C$_{3}$Sc$_{4}$ (I$\bar{4}$3d), temperature: 300 | Boltzmann equation in the hybrid HSE06 | average κ$_{L}$ at room temperature (HSE06, BTE): 11.76 W/(m·K) | lattice thermal conductivity along the least conductive direction at room temperature (BTE, HSE06): 11.76 W/(m·K) | lattice thermal conductivity anisotropy ratio κ$_{max}$/κ$_{min}$ at room temperature (BTE, HSE06): 1.00 | HSE06 mean relative line width of the phonon modes at room temperature from the Peierls-Boltzmann equation: 1.00 % | relative coherence contribution to the lattice thermal conductivity at room temperature (BTE, HSE06): 6.00 %
CuSi$_{2}$Y (Cmcm) | anisotropic Eliashberg theory in r2SCAN | anisotropic Eliashberg T$_{c}$ (r2SCAN, with any spin-orbit correction): 0.0 K
As$_{7}$Au$_{3}$Sn (P2$_{1}$/m) | Boltzmann equation in the hybrid HSE06 | relative coherence contribution to the lattice thermal conductivity at room temperature (BTE, HSE06): 7.26 % | mean phonon Γ/ω (HSE06, 300 K): 2.4 %
Gd$_{2}$O$_{5}$Ti (Pnma) | Boltzmann equation in r2SCAN+U (remark: without scattering by spins) | r2SCAN+U Boltzmann-transport phonon thermal conductivity anisotropy factor (highest/lowest direction) at room temperature: 1.80 | lowest directional κ$_{L}$ at room temperature (r2SCAN+U, phonon BTE): 5.27 W/(m·K) | isotropically averaged lattice contribution to the thermal conductivity at room temperature (DFT+U, r2SCAN functional): 6.80 W/(m·K)